{"compound": "reaction 2 TaCl5(g) + 13/2 [AlH(CH3)2]2(g) → Ta2Al(s) + 5 Al(CH3)3(g) + 4 Al(CH3)2Cl(g) + 3 Al(CH3)Cl2(g) + 13/2 H2(g)", "method": "ωB97M(2) with measured sublimation enthalpies and rev-vdW-DF2's formation energy of the solid", "remark": "the same calculation in ωB97M-V missed its lab check", "ΔH_rxn(298 K) [eV]": -0.92}
{"compound": "Σ9 (111)/(-1-15)[1-10] asymmetric tilt grain boundary in rock-salt MgO", "method": "DFT (r2SCAN)", "remark": "not checked against measurements", "grain-boundary energy, γGB [J m⁻²]": 2.408, "interfacial excess volume per unit area [angstrom]": 1.26}
{"compound": "one Ag atom on free-standing monolayer 1H-MoS2 with a 21.8° tilt boundary of pentagons and heptagons, with Mo-Mo bonds", "system": "where it lands", "method": "r²SCAN+rVV10", "Bader effective charge of Ag, positive for electron loss [e]": 0.39, "m_Hirshfeld(Ag) [μB]": 0.00, "spin moment of the whole cell (N↑ − N↓) [μB]": 1, "closest Ag–S distance [angstrom]": 2.60, "closest Ag–Mo distance [angstrom]": 2.85}
{"compound": "PtF + F channel of gas-phase PtF2 dissociation", "method": "PBE0-D3(BJ)//ωB97X-D3(BJ)", "remark": "not checked against measurements", "D_0 [eV]": 4.51}
{"compound": "gaseous Zr(OMe)4(NH3)", "system": "name: amminetetramethoxozirconium", "method": "ωB97M-V without VV10//ωB97X-D3(BJ)", "magnitude of the dipole moment [D]": 1.38}
{"compound": "amorphous In-Ga-Zn oxide (In:Ga:Zn = 1:1:4)", "system": "Zn atom (bonded to 3 O; to 4 O without the defect; 2.28 Å from the defect) at an O vacancy holding one H (charge +1; as H on metal; the missing O was bonded to 1 Ga and 2 Zn; nearest metals Zn at 1.9 Å, Ga at 1.9 Å, Zn at 2.3 Å, Zn at 3.5 Å and In at 3.6 Å)", "method": "DFT (r2SCAN)", "remark": "not checked against measurements; a learned potential made the glass; without the cell's charged background, about 0.2 eV higher per unit of positive charge; with the core hole its sign may differ", "initial-state chemical shift of the Zn 1s binding energy from its mean in the defect-free film [eV]": 0.59, "initial-state Zn 1s core-level binding energy shift relative to the same atom in the defect-free structure [eV]": 1.02}
{"compound": "InGaZnO4", "space_group": "P2/m", "system": "Li on Zn's site next to N on O's site, Ga and Zn ordered in rows, charge -1, spin 1/2, on the O site with 2 Ga and 2 Zn at a mean 2.03 Å, about Cs symmetry, nucleus: Ga with 4 O at 1.88 to 2.09 Å and 1 N at 1.90 Å, 1.9 Å from the atom with the most spin, mean of 2 alike", "method": "hybrid DFT (HSE06)", "CQ(⁶⁹Ga) [MHz]": -22.0, "EFG asymmetry parameter η": 0.66, "spin density integrated over the atom's Voronoi cell [electrons]": -0.007, "PAW-sphere s spin population of the atom [electrons]": -0.007, "p contribution to the site's PAW-sphere spin magnetisation [electrons]": -0.010, "atomic d spin population ρd (PAW sphere) [electrons]": 0.004}
{"compound": "reaction N2H4* → 2 NH2* on Ru(0001) precovered with 1.3 PhEt per nm²", "system": "1.59 nm² cell, PhEt: ethylbenzene", "method": "RPBE//rev-vdW-DF2", "remark": "the clean surface's cell may differ in width", "transition-state destabilization relative to the clean surface, both energies referenced to the gas (positive = less stable) [eV]": 0.44}
{"compound": "the reaction COH* → OH* + C* on N/Ti-terminated TiN(100)", "method": "rev-vdW-DF2", "remark": "not checked against measurements", "reaction energy relative to isolated adsorbed species, without coadsorbate interactions [eV]": -0.65}
{"compound": "amorphous HfO2 with 6.7 OH/nm²", "system": "pentanenitrile adsorbed, in-plane cell area 1.19 nm²", "method": "HSE06-D3(BJ)//r²SCAN+rVV10", "remark": "not checked against measurements; one patch of a glass that a learned potential made", "adsorption energy for molecular (undissociated) adsorption, negative if favourable [eV]": -1.23}
{"compound": "amorphous SiO2 with 4.1 OH per nm²", "system": "trimethoxy(phenyl)silane adsorbed, 1.45 nm² cell", "method": "transition-state theory on HSE06-D3(BJ)//r²SCAN+rVV10", "remark": "not checked against measurements; one patch of a glass that a learned potential made; the slab has a lower form", "Arrhenius activation energy for molecular desorption (250 °C) [eV]": 1.52, "log10(k_des/s⁻¹) for molecular desorption at 150 °C": 1.9, "log10(k_des/s⁻¹) for molecular desorption at 250 °C": 5.4, "log10(k_des/s⁻¹) for molecular desorption at 350 °C": 7.7, "log10(k_des/s⁻¹) for molecular desorption at 450 °C": 9.4}
{"compound": "Si(100)-(2×1), with one OH and one H on each dimer, and every OH on the same side of the row", "system": "band of the rock of CH2 bonded to C and N (mixed with the rock of CH3 bonded to C; rock of CH3 bonded to N; the higher in wavenumber of 2 such; one mode per cell) at the reacting site after the step O-H* + Hf(NEtMe)4 → O-Hf(NEtMe)3* + HNEtMe, 1.2 nm² cell", "method": "r²SCAN+rVV10", "remark": "the product may have lower forms", "harmonic vibrational wavenumber ν̃ [cm^-1]": 1158}
{"compound": "α-Al2O3 (surface orientation (0001), no adsorbates)", "system": "ordered monolayer of the sulfonic acid C10H5F17O3S (R-SO3H → RSO3* + H*, R = 1H,1H,2H,2H-perfluorodecyl, H* on a surface anion), Γ = 3.41 molecules nm⁻², 2/cell", "method": "r²SCAN+rVV10 on rev-vdW-DF2 geometries", "remark": "not checked against measurements", "grafting energy per molecule from the vapour onto the ungrafted surface (favourable when negative) [eV]": -3.78}
{"compound": "Cu", "space_group": "Fm-3m", "system": "Ge substituting for Cu at the (111) coherent twin boundary", "method": "PBEsol on r²SCAN geometries", "remark": "not checked against measurements", "ΔE_seg (site adjacent to the fault plane, nearest position, negative = segregation favored) [eV]": -0.065}
{"compound": "6-atom bismuth nucleus on the graphene surface", "system": "most stable 3D or vertical isomer", "method": "r²SCAN+rVV10", "minimum Bi–Bi distance within the cluster [angstrom]": 3.01, "distance to the nearest surface C atom [angstrom]": 3.69, "Q_Bader of the cluster [e]": 0.07, "μ_spin(cluster), Hirshfeld [μB]": 0.0, "adhesion energy relative to the free cluster frozen in its supported geometry (positive = bound) [eV]": 0.75}
{"compound": "loss of one F atom from adsorbed SiFI2 to the Co/Si-terminated CoSi(100) surface, leaving SiI2* and F*", "method": "RPBE//rev-vdW-DF2", "remark": "not checked against measurements", "reaction energy relative to isolated adsorbed species, without coadsorbate interactions [eV]": 0.19}
{"compound": "bare Mo(110)", "system": "dicarbonyl(cyclopentadienyl)(ethyl)ruthenium adsorbed, 1.12 nm² cell", "method": "optB88-vdW//r²SCAN+rVV10", "remark": "not checked against measurements", "adsorption energy for molecular (undissociated) adsorption, negative if favourable [eV]": -3.69}
{"compound": "gas-phase reaction SiCl3OH → SiCl3O + H", "method": "optB88-vdW//PBE0-D3(BJ)", "remark": "not checked against measurements", "ΔH_rxn at 298 K [kJ mol⁻¹]": 492.4}
{"compound": "amorphous Si3N4 with 4.3 NH2 and 4.3 NH per 100 Å² of surface", "system": "reaction [C4H11N]* + MoCl5 → [C4H11N]·MoCl5 at a full inhibitor layer of butylamine (bound by BuNH2 → C4H11N*; 1.7 per nm²), 1.16 nm² periodic slab, gas held at 10 Pa", "method": "transition-state theory on rev-vdW-DF2//r²SCAN+rVV10", "remark": "not checked against measurements; an unconfirmed saddle; its edge-sharing tetrahedra may be unusually reactive; one patch of a glass that a learned potential made; the slab has a lower form; with estimated vibrations", "common logarithm of the forward reaction rate coefficient (per second, from the adsorbed state) at 400 °C": 4.1}
{"compound": "amorphous In2O3 (a-In2O3)", "system": "In atom (bonded to 6 O at 2.07 to 2.28 Å), defect-free, melt-quenched sample 4", "method": "HSE06 on r²SCAN geometries", "remark": "such values missed their lab check, which had only other elements; a learned potential made the glass", "¹¹⁵In NMR quadrupolar coupling parameter C_Q [MHz]": -201}
{"compound": "monoclinic ZrO2, space group P21/c, doped with gallium (12.5% of cation sites) and containing 3.12% compensating oxygen vacancies", "system": "epitaxial constraint: polar phase (001), biaxial strain 0%, orientation of lowest energy for this phase, 1 SQS, Zr28Ga4O62", "method": "r²SCAN+rVV10", "ECN of Ga": 5.5, "mean bond length around Ga [angstrom]": 1.993, "ECN of Zr": 6.5, "mean bond length around Zr [angstrom]": 2.132, "ECN of O": 3.3, "mean bond length around O [angstrom]": 2.112}
{"compound": "gaseous NbF5(NH3)", "system": "name: amminepentafluoroniobium", "method": "PBE0-D3(BJ)//ωB97X-D3(BJ)", "remark": "not checked against measurements", "IP_vert [eV]": 12.99, "adiabatic ionization energy (cation is a weakly bound complex of fragments) [eV]": 10.40, "vertical electron affinity (VEA) [eV]": 0.57, "adiabatic electron affinity [eV]": 1.23, "vertical detachment energy of the anion [eV]": 1.93}
{"compound": "polar Pca2₁ Hf0.5Zr0.5O2 containing Fe on 12.5% of cation sites together with compensating O-site vacancies on 3.12% of O sites", "system": "stress-free, Hf14Zr14Fe4O62 SQS supercell, one configuration", "method": "DFT (PBEsol)", "remark": "not checked against measurements", "average high-frequency dielectric constant ε∞": 5.60}
{"compound": "Ge(100)-2×1 covered by SH and H (one each per dimer), same-side SH arrangement along the dimer row", "system": "reaction S-H* + SiMe3(NMe2) → S-SiMe3* + HNMe2 (first ligand exchange), in-plane supercell area 1.28 nm²", "method": "ωB97M-V//r²SCAN+rVV10 with a CCSD(T) cluster correction", "remark": "not checked against measurements", "binding energy before reaction (negative if bound) [eV]": -0.54, "ΔE_rxn from the separated reactants to the separated products [eV]": -0.46, "E_rxn with the gaseous product still adsorbed, relative to the separated reactants [eV]": -0.84, "desorption energy of the gaseous product [eV]": 0.39}
{"compound": "zinc-blende AlP", "system": "W_Al, each chemical potential set to the energy per atom of the pure element", "method": "rev-vdW-DF2 with HSE06 band edges", "remark": "not checked against measurements", "defect formation energy with EF halfway between the VBM and CBM [eV]": 3.56, "ground-state defect charge for EF − EV = Eg/2 [e]": 1}
{"compound": "CH2NH2/ε-TaN(10-11) (N-terminated surface)", "method": "RPBE//rev-vdW-DF2", "remark": "the same calculation in rev-vdW-DF2 missed its lab check", "formation energy relative to CH4(g), NH3(g) and H2(g) [eV]": 0.32}
{"compound": "non-crystalline In-Zn oxide of metal composition In:Zn = 1:5", "system": "O atom (bonded to 4 Zn; to 1 In and 4 Zn without the defect; 2.95 Å from the defect) at interstitial H (charge -1; as a hydroxyl; nearest metals Zn at 2.3 Å, Zn at 2.4 Å, Zn at 2.4 Å, Zn at 2.5 Å and In at 2.8 Å)", "method": "DFT (r2SCAN)", "remark": "not checked against measurements; a learned potential made the glass; it may ionize in a larger cell; metals trap two of the electrons, and in HSE06 such forms are almost never as stable as charge +1; without the cell's charged background, about 0.2 eV higher per unit of positive charge; with the core hole its sign may differ", "initial-state chemical shift of the O 1s binding energy from its mean in the defect-free film [eV]": -0.05, "initial-state O 1s core-level binding energy shift relative to the same atom in the defect-free structure [eV]": -0.51}
{"compound": "wurtzite ZnO", "space_group": "P6_3mc", "system": "Ru_i", "method": "hybrid DFT (HSE06)", "remark": "a lower state may be missing; this method missed its lab check on levels", "emission linewidth at room temperature for electron capture by the +3 charge state [eV]": 0.59}
{"compound": "O vacancy in a stack of orthorhombic Hf0.5Zr0.5O2 between W(001) electrodes with 6.0 more O per nm²", "system": "N = 7.5×10¹³ cm⁻², 2.1 Å from the electrode's outermost plane at interface 1, site with 1 W and 2 Zr bonds", "method": "LAK", "remark": "one site in one model; not checked against measurements", "formation energy with EF at the electrode Fermi level, relative to O2 molecules [eV]": 4.74, "energy to transfer this site's O into an inner interstitial site of the electrode (negative if energetically favourable) [eV]": 5.04, "reaction energy for moving this site's oxygen atom to the nearer interface (negative = exothermic) [eV]": 0.60}
{"compound": "the Ir vacancy on fcc Ir(331)", "system": "ideal cut", "method": "PBEsol + transition-state theory with r²SCAN vibrations", "remark": "the same calculation in r2SCAN missed its lab check on pure metals' adatoms", "lg D_defect (D in cm²/s, 300 °C, ⊥ [-110])": -21.6, "log10 δD_s (cm³/s) at 100 °C, ⊥ [-110]": -51.8, "log10 δD_s (cm³/s) at 300 °C, ⊥ [-110]": -36.5, "log10 δD_s (cm³/s) at 400 °C, ⊥ [-110]": -32.3}
{"compound": "interstitial O in amorphous In-Ga-Zn oxide (In:Ga:Zn = 2:1:2)", "system": "at a site where it rests at charge 0 as a peroxide ion, with O bonded to Ga at 1.88 Å, Zn at 2.01 Å, and O bonded to In at 2.12 Å, Zn at 2.16 Å, In at 2.50 Å", "method": "HSE06 (relaxed in HSE06)", "remark": "a learned potential made the glass; not checked against measurements, and a related check on crystals missed; one site in one model", "trap depth Ec − Et (0/−) [eV]": 0.43, "trap depth Ec − Et (−/2−) [eV]": 1.26, "trap level Et − Ev (0/2−) [eV]": 1.60, "trap level Et − Ev (0/−) [eV]": 2.02, "trap level Et − Ev (−/2−) [eV]": 1.19}
{"compound": "free-standing brookite TiO2(001) slab with 6 cation layers", "system": "NH3 adsorbed on both surfaces at 2 per 50 Å² each, indexed to lattice parameters 9.2, 5.4 and 5.1 Å", "method": "one-shot HSE06 on r²SCAN+rVV10 orbitals and geometries", "remark": "not checked against measurements; these methods wrongly put other TiO2 phases below rutile", "energy relative to bulk rutile (P42/mnm) and isolated NH3 at 0 K [meV per cation]": 76.6, "E_rel of the parent bulk (ref. bulk rutile, P42/mnm) [meV per cation]": -42.7}